Calculated properties

(211)-oriented antiperovskite Co3ZnN surface
functional: r2SCAN
surface energy σ: 2.03 J/m2

tetragonal Cu2BeI4 (I-42m, no. 121)
functional: r2SCAN+rVV10
shear modulus of elasticity: 15 GPa
Young modulus: 39 GPa

(012)-oriented triclinic ordered AuI1.5Br0.5 surface (P-1, no. 2)
functional: r2SCAN+rVV10
surface energy σ: 0.18 J/m2

monoclinic Ba2O(SO4) (C2/m, no. 12), (001) surface
functional: r2SCAN
ionization potential (IP): 5.35 eV

Ba2SiSe4 (P21/m)
functional: the RPA on formation and cohesion (on r2SCAN's orbitals)
RPA cohesive energy: 4.21 eV atom⁻¹
ΔEf^RPA: -1.70 eV atom⁻¹

orthorhombic AgGaTeS (I212121, no. 24)
functional: r2SCAN+rVV10
net spin moment: 0.00 μB per atom

(101)-oriented monoclinic Mg3Te2Se surface (Cc, no. 9)
functional: r2SCAN
surface energy σ: 0.42 J/m2

orthorhombic ordered GeSe0.5S0.5 (Pmc21, no. 26)
functional: r2SCAN+rVV10
bulk elastic modulus: 30 GPa

triclinic CaZrGeO5 (P-1, no. 2)
functional: HSE06
calculated E_gap: 5.63 eV

TlY4S3 (P63/mmc), (10-12) surface
functional: r2SCAN
surface energy σ: 0.92 J/m2

triclinic Ag2PbP2O7 (P-1, no. 2)
functional: HSE06
calculated min. direct gap: 4.16 eV

trigonal CaSb4Te7 (P-3m1, no. 164)
functional: HSE06
calculated min. direct gap: 0.76 eV

monoclinic Na6TeO6 (P21/c, no. 14)
functional: HSE06
calculated E_gap: 3.81 eV

(210)-oriented cubic Ba2NiUO6 surface (Fm-3m, no. 225)
functional: r2SCAN+U
surface energy σ: 1.01 J/m2

(211)-oriented tetragonal In2GeTe surface (I-42d, no. 122)
functional: r2SCAN
surface energy σ: 0.50 J/m2

monoclinic Bi2O2(SO4) (C2/c, no. 15)
functional: r2SCAN+rVV10
shear modulus of elasticity: 44 GPa
Young modulus: 116 GPa

orthorhombic BaCaPb (Pnma, no. 62)
functional: HSE06
calculated E_gap: 0.60 eV

NaFeAlH6 (F-43m), (331) surface, no spin
functional: r2SCAN
remark: perhaps lowered by a distortion
surface energy σ: 0.20 J/m2

TaGe (P213)
functional: r2SCAN with the coupling to phonons
electronic specific heat coefficient γ calculated with r2SCAN: 1.87 mJ/(mol K²)

B2 ScAl (Pm-3m)
functional: r2SCAN
shear modulus of elasticity: 47 GPa
Young modulus: 119 GPa

tetragonal NaCuO (I4/mmm, no. 139)
functional: r2SCAN
electronic part of the relative permittivity at the r²SCAN level: 4.35

tetragonal ScMn2Ga5 (I4/mmm, no. 139)
functional: r2SCAN
shear modulus of elasticity: 64 GPa
Young modulus: 154 GPa

hexagonal Th3PbC2 (P63/mmc, no. 194)
functional: r2SCAN
bulk elastic modulus: 101 GPa

monoclinic Y2Mo3Si4 (P21/c, no. 14)
functional: r2SCAN
volumetric mass density: 6.36 g/cm^3
E_hull (compound itself excluded from the hull): 7 meV/atom
cohesive energy (E_coh): 5.55 eV atom⁻¹
electronic density of states at the Fermi level N(EF): 0.32 per eV per atom

Sc3Ni2Ir (P-3m1)
functional: r2SCAN
remark: the crystal is unstable
energy released on H2 uptake: 1.88 eV per molecule

monoclinic Li4Ni3Ti3Sb2O16 (Cm, no. 8)
functional: r2SCAN+U
net spin moment: 0.00 μB per atom

orthorhombic Mn2Ti3O8 (Pmna, no. 53)
functional: HSE06
volume: 11.8 Å3/atom

Cd3Al2Si3O12 garnet
functional: PBE0
calculated min. direct gap: 5.81 eV
calculated band gap in the presence of spin-orbit coupling: 5.69 eV
volumetric mass density: 5.37 g/cm^3
E_hull (compound itself excluded from the hull): 0 meV/atom

O3-NaTiO2
functional: r2SCAN
remark: the magnetic order is undecided
largest atomic magnetic moment: 0.67 μB
spontaneous magnetization: 0.00 T
abs((N_↑ − N_↓)/(N_↑ + N_↓)) at EF: 0.00 %
magnetic energy difference ΔE = E_other − EFM (lowest-energy other order): -2 meV per magnetic atom

KLiTiF6 (P312)
functional: r2SCAN
bulk elastic modulus: 31 GPa

triclinic FeMoO4 (P-1, no. 2)
functional: r2SCAN
bulk elastic modulus: 91 GPa

ScTi4N5 (R-3m)
functional: r2SCAN
formation energy from the elements: -1.99 eV atom⁻¹